We ran r2SCAN+D4 on the (010) surface of AgCd2GaSe4 (space group Cm) (10.4 Å film) (remark: doubtful: it includes the strain energy of another functional's geometry) and found that its surface energy γ is 0.36 J m⁻².

When intermetallic YAu4Zn3 (space group R-3m, rhombohedral) is calculated with DFT-HSE06, the average DOS within approximately ±0.2 eV of the Fermi level is 0.328 states/eV per atom.

When Sr2GaSbP (space group P21/m, monoclinic) is calculated with DFT (LDA) (remark: doubtful: it includes the strain energy of another functional's geometry), the formation enthalpy is -0.88 eV atom⁻¹.

We ran HSEsol on a (010) slab of cadmium tin oxide (CdSnO3) (space group P21/m, monoclinic) (6.5 Å thick film) and found that its E_vac − E_CBM is 4.70 eV.

We ran DFT-HSE06 on intermetallic Fe2Ir3RhPt3 (space group Cm, monoclinic) (remark: not the ground state; doubtful) and found that its energy of mixing ΔE_mix (reference states: Fe2Ir4Pt3 and Fe2Rh4Pt3, both in space group C2/m) is -0.119 meV atom⁻¹.

We ran DFT-PBEsol on Sr2IrNi3Sn4 (space group P-4m2) and found that its average DOS within approximately ±0.4 eV of the Fermi level is 0.605 states/eV per atom.

When a neutral titanium vacancy (V_Ti) (13-fold site) in intermetallic Ti4FeZn (space group P4/mmm, tetragonal) (24-atom simulation cell) is calculated with DFT-r2SCAN, the average DOS within approximately ±0.4 eV of the Fermi level is 0.937 states/eV per atom.

We ran DFT-PBEsol on an arsenic atom occupying a tellurium lattice site (As_Te) in Ra2TeF2 (space group I4/mmm, tetragonal) (substitution level 1/5) and found that its total spin magnetic moment of the cell is 0.996 μ_B.

We ran HISS on a (010) slab of titanium vanadium silicide (Ti2VSi3) (space group Amm2, orthorhombic) (9.3 Å thick film) and found that its average DOS within approximately ±0.2 eV of the Fermi level is 0.401 states/eV per atom.

When a neutral tin vacancy (V_Sn) in Sn3PtS7Te (space group R3m, rhombohedral) (24-atom simulation cell) is calculated with DFT-HSE06, the average nearest-neighbor outward relaxation at the defect site is -0.285 angstrom and the max. displacement of host atoms is 2.301 angstrom.

When a strontium atom occupying a molybdenum lattice site (Sr_Mo) in A15 Mo3Ge (substitution level 1/24) is calculated with r2SCAN+SOC (remark: doubtful: it includes the strain energy of another functional's geometry), the substitution energy is 4.36 eV.

When the (11-20) surface of Cs2SnHgBr6 (space group R-3) (12.0 Å film) is calculated with DFT (LDA), the E_vac − E_VBM is 5.94 eV.